cerium-doped ZrO₂ in the polar Pca2_1 phase, Ce on 6.25% of cation sites, (111) film with εxx = εyy = -1% in the film plane, one quasirandom Zr₃₀Ce₂O₆₄ supercell, monodomain, index 1 for the long axis, index 3 for the polarization direction relative to fluorite
functional: DFT-LDA
remark: not checked against measurements
elastic stiffness constant C11: 408 GPa
elastic stiffness constant C22: 396 GPa
elastic stiffness constant C33: 371 GPa
elastic stiffness constant C23: 140 GPa
elastic stiffness constant C13: 141 GPa
elastic stiffness constant C12: 178 GPa

ferroelectric LiTaO₃, molybdenum on the tantalum site (MoTa)
functional: hybrid DFT (HSE06)
remark: this charge state isn't settled
r_min(Mo–O), charge state q = -2: 2.06 Å
off-center displacement of Mo (charge state -2): 0.09 Å
r_min(Mo–O), charge state q = -3: 2.06 Å
off-center displacement of Mo (charge state -3): 0.09 Å

bare Pt(111) slab, reaction [C2H3O2]* + MoCl5 → Cl* + [C2H3O2]MoCl4* at a full inhibitor layer of acetic acid (bound by AcOH → C2H3O2* + ½ H2; 7.2 per nm²), less one molecule per cell,, cell footprint 1.67 nm², gas pressure set to 10 Pa
functional: transition-state theory on optB88-vdW//r2SCAN+rVV10
remark: not checked against measurements; a product has no bond to the surface, and might desorb; each molecule is taken to wait as the bound ion; the adsorbed precursor is ionized, so this holds only at about one per cell; the product can fall back, so it assumes a further step that takes 1 s; with estimated vibrations
log₁₀ of the net reaction rate per surface site (s⁻¹) at 250 °C, side reactions ignored: 0.7
log₁₀ of the net reaction rate per surface site (s⁻¹) at 400 °C, side reactions ignored: -2.2
log₁₀ of the net reaction rate per surface site (s⁻¹) at 550 °C, side reactions ignored: -4.3

Si₂H₆ adsorbed on the clean Ni(111) surface, coverage 1.20 per nm², reacted: split into Si2H5 (on Ni) and H (on Ni), 1 Si-H bond opened
functional: r2SCAN+rVV10
remark: this method missed its lab check; other products may be lower
E_ads for reactive adsorption from the gas phase (negative if exothermic): -4.05 eV

Ga1 In1 O4 Zn1 (space group P2/m), gallium vacancy (VGa), Ga and Zn ordered in rows, charge -3, atom: O with 1 Ga at 1.80 Å and 2 Zn at 1.89 to 1.99 Å, 2.2 Å from the defect
functional: DFT (r2SCAN)
ground-state Bader charge of O: -1.27 e
Δq_Bader(O) relative to the pristine bulk: 0.03 e

LaPt2B (space group P6222), r2SCAN structure
functional: HSE06 + Boltzmann transport with a constant mean free path
remark: the same calculation in r2SCAN missed its lab check
apparent carrier concentration from the magnitude of the mean Hall coefficient at 295 K: 0.886 ×10²² cm⁻³
ratio of Hall mobility to mean free path (in nm) at 295 K: 2.19 cm2/V·s

Si(100) (2×1) dimer surface, one NH₂ and one H per dimer, NH₂ on the same-side atom of successive dimers, reaction N-H* + InMe3 → N-InMe2* + CH4 (first ligand exchange), lateral cell area of 1.18 nm²
functional: transition-state theory on ωB97M-V//r2SCAN+rVV10
remark: r2SCAN+rVV10 missed its lab check on barriers
log10 k (s⁻¹) for barrier crossing from the adsorbed state, 100 °C: -2.2
log10 k (s⁻¹) for barrier crossing from the adsorbed state, 200 °C: 0.9
log10 k (s⁻¹) for barrier crossing from the adsorbed state, 300 °C: 3.0
log10 k (s⁻¹) for barrier crossing from the adsorbed state, 400 °C: 4.4

fcc Ir Σ5 (001) twist grain boundary containing Si, 1 solute atom per 0.74 nm²
functional: DFT (r2SCAN)
remark: only its sign was checked against measurements
change in ideal work of separation per segregant atom, Rice-Wang thermodynamic model, segregant remaining at its as-fractured site (negative if embrittling): -0.58 eV
ΔW_sep (solute at its as-cleaved surface site): -0.13 J m-2

gas-phase dissociative electron attachment e⁻ + ZnH(iPr) → ZnH⁻ + iPr
functional: B2GP-PLYP-D3(BJ)//ωB97X-D3(BJ)
remark: not checked against measurements
minimum energy thermochemically required for the reaction at 0 K: 1.90 eV

N1 Ta2 (space group P3̄1m), manganese on the nitrogen site (MnN), energetically preferred site among the inequivalent ones
functional: optB86b-vdW on r2SCAN geometries
remark: not checked against measurements
heat of solution of manganese (references: bulk Mn, N₂): 6.71 eV

Cl at the coincidence interface of Ru(0001) with Al-terminated α-Al2O3(0001), Ru-site substitutional solute 1.0 Å off the interface plane, 1 solute per 0.76 nm², 3:1 surface-cell ratio, 30° in-plane rotation, Al₂O₃ under -1.6% and -1.6% strain
functional: DFT (r2SCAN)
remark: not checked against measurements; an idealized interface, with no sites tried inside the Al2O3; the cell's two interfaces act on each other across the thin layer; a lower structure may exist
segregation energy from substitutional solution in bulk ruthenium (negative when the solute is bound): -1.79 eV

formation of the GeBr₃⁺/Br⁻ ion pair in electron collisions with free GeBr₄ molecules
functional: ωB97M-V//ωB97X-D3(BJ)
remark: not checked against measurements
minimum energy thermochemically required for the reaction at 0 K: 7.87 eV